Q: What does PBEsol give for BaCaMg$_{4}$As$_{4}$ in P2/m, No. 10 ((001) in-plane biaxial strain of -0.8%) (remark: doubtful)?
A: The ε(0) is 16.4.

Q: What does PBEsol give for La$_{2}$ScAlO$_{6}$ in R$\bar{3}$, No. 148?
A: The ε(0) is 33.7.

Task: estimate the PBEsol result for Ga2Al2PAs3 in P-4m2 (+1% biaxial strain in the (001) plane, other dimensions held) (remark: doubtful).
Answer: ε(0) 13.3

Q: What does PBEsol give for anatase-type ZrO2 in I41/amd (-1% biaxial strain in the (001) plane)?
A: The ε(0) is 14.7.
When unstrained ZrO2 (phase not stated) is measured, the static permittivity is 25 (approximate value).